Simulation summary

MS2 run on Pb4SSe3 [Pmm2], started as Pm finished: theoretical lowest direct band-gap energy E_dir = 0.412 eV